Computed values

Task: estimate the r2SCAN with HSE06 band edges result for vanadium on the Li site in Li₅ReO₆ in C2/m, monoclinic (at (x, y, z) = (0, 0.32, 0), Wyckoff 4g) (remark: further charges may be stable).
Answer: double donor level (+2/+1) above Ev 2.94 eV, double donor level (+2/+1) below Ec 0.66 eV, donor level (+1/0) above Ev 3.54 eV and donor level (+1/0) below Ec 0.06 eV

Task: estimate the HSE06 result for the Ge(100)/Si₃Ge(110) [diamond structure (100)] heterojunction, fit 2 (remark: not checked against measurements).
Answer: valence band discontinuity ΔEv (positive if higher in Ge) 0.52 eV and conduction band discontinuity ΔEc (positive if higher in Ge) 0.39 eV

Task: estimate the r2SCAN result for the 193Ir Mössbauer spectrum of CrCo2Ir in Ama2.
Answer: Mössbauer quadrupole splitting of iridium -1.73 mm/s, electric field gradient Vzz at Ir -10.4 ×10²¹ V/m² and quadrupole asymmetry parameter for iridium 0.71

Q: What does r2SCAN give for Au₄InP₁₀ in R3m, rhombohedral?
A: The energy of the lowest-lying plasmon is 16.29 eV and the spectral width of the hyperbolic regime is 0.00 eV.

Task: estimate the r2SCAN result for RhPt4Cu3 in I4/mmm.
Answer: electric field gradient Vzz at Pt 4.32 ×10²¹ V/m² and quadrupole asymmetry parameter for platinum 0.03

Task: estimate the r2SCAN + spin-orbit coupling result for KMnVBr₆ in C2/c, monoclinic.
Answer: magnetocrystalline anisotropy constant 0.0048 MJ/m³ and magnetocrystalline anisotropy energy 0.0042 meV per magnetic atom

Task: estimate the r2SCAN result for Ir-193 Mossbauer data on Ca₃IrZn₃ in C2/m, monoclinic.
Answer: Mössbauer quadrupole splitting of iridium -1.68 mm/s, electric field gradient Vzz at Ir -10.9 ×10²¹ V/m² and quadrupole asymmetry parameter for iridium 0.00

Task: estimate the r2SCAN+rVV10 result for ZnIn2TeSe3 in P1.
Answer: rms displacement u_rms of Zn along [100] at T = 298 K 0.124 Å, root mean square displacement (RMSD) of Zn along the crystallographic b axis at 298 K 0.126 Å, Zn c-axis RMS displacement at 298 K 0.124 Å, rms displacement u_rms of In along [100] at T = 298 K 0.122 Å, root mean square displacement (RMSD) of In along the crystallographic b axis at 298 K 0.120 Å and In c-axis RMS displacement at 298 K 0.115 Å

Q: What does r2SCAN give for Ir-193 Mossbauer data on Rh₃IrPt₄ in C2/m, monoclinic?
A: The Mössbauer quadrupole splitting of iridium is 0.18 mm/s, the electric field gradient Vzz at Ir is 1.11 ×10²¹ V/m² and the quadrupole asymmetry parameter for iridium is 0.56.

Q: What does r2SCAN give for Os-189 Mossbauer data on Ba₂OsO₅(OH) in Cm, monoclinic?
A: The Os quadrupole coupling constant is 15.95 mm/s, the electric field gradient Vzz at Os is 22.4 ×10²¹ V/m² and the quadrupole asymmetry parameter for osmium is 0.82.

Q: What does r2SCAN give for SrFeRhP2 in I-4m2?
A: The elastic anisotropy (universal index) is 0.56.

Task: estimate the r2SCAN result for melt-quenched amorphous Sb₂₄S₇₆.
Answer: εs 9.750

Q: What does r2SCAN give for Au-197 Mossbauer data on Ba₃Rh₂Au₂ in C2/m, monoclinic?
A: The Mössbauer quadrupole splitting of gold is -2.69 mm/s, the electric field gradient Vzz at Au is -25.0 ×10²¹ V/m² and the quadrupole asymmetry parameter for gold is 0.30.

Task: estimate the r2SCAN + spin-orbit coupling result for V₄CrCo in P4/mmm, tetragonal.
Answer: magnetocrystalline anisotropy constant 0.044 MJ/m³ and magnetocrystalline anisotropy energy 0.0052 meV per magnetic atom

Q: What does r2SCAN give for YPd₄Pt in C2/m, monoclinic?
A: The electric field gradient Vzz at Pt is 20.3 ×10²¹ V/m² and the quadrupole asymmetry parameter for platinum is 0.05.

Q: What does r2SCAN+rVV10 give for P3121 BiPO4(10-10) on Fm-3m ZrO2(111)?
A: The ideal work of separation is 1.28 J/m^2 and the dipole-induced potential shift at the interface is 0.55 eV.